Computed values

According to DFT-PBEsol, the (010) surface plane of ordered Zr₀.₅Ti₀.₅GeO₄ (space group Cmm2) (9.8 Å thick film) has a surface energy of 0.89 J/m2.

At the DFT-r2SCAN level, TiCu₃Ag₅ (space group Imm2) (remark: doubtful) shows an energy of mixing from TiCu8 and TiAg8 in the I4/mmm structure of 97.01 meV/atom.

According to HSEsol, the neutral V(Te) defect (site 1 of 4) in Cd₅Zn₂Se₃Te₄ (space group P1) (simulation box of 28 atoms) has a calculated widest gap near the Fermi level of 1.724 eV and a calculated gap between filled and empty levels of 1.724 eV.

At the BEEF-vdW level, the (110) surface of DyAl (space group Pm-3m) (5.0 Å film) shows a magnetic moment of 2.40 μB/atom.

At the DFT-HSE06 level, ordered Sr₀.₅Ca₁.₅SnO₄ (space group Amm2) shows a mean distance from Ca to its nearest neighbour of 2.220 Å.

According to r²SCAN+D3(BJ), Mo₃S₂Se₃Te (space group Cm) has a hole mass (harmonic mean over directions) of 0.931 m_e.

According to DFT-PBEsol, the (101) surface plane of Y₅Zn (space group P4/mmm) (10.2 Å thick film) has a calculated band gap of 0.00 eV.

According to PET-OMat-S (machine-learned potential), the neutral V(Sr) defect in Sr₂Au₆AgZn (space group C2/m) (30-atom supercell, referenced to the pure elements) has a formation energy of 2.96 eV.

According to HSE06+D3(BJ), a nanosheet of Zr₃S₂Se₄ (space group C2/m) (3L) (remark: doubtful) has an electron effective mass of 0.46 m_e.

At the BEEF-vdW level, In substituting for Si (site 3 of 5) in Ta3Si5C8 (space group Pm) (1 in 10) shows a density of states within about 0.4 eV of the Fermi level of 0.342 states/eV per atom.

At the HSE06+D3 level, VTe₂H (space group R3m) shows a calculated band gap of 1.27 eV.

According to DFT-PBEsol, a film, in (101̄0) orientation, of Sr₅Mg (~12 Å slab cut parallel to the {11-20} planes of the hexagonal parent structure) (remark: doubtful) has a density of states within about 0.2 eV of the Fermi level of 1.013 states/eV per atom.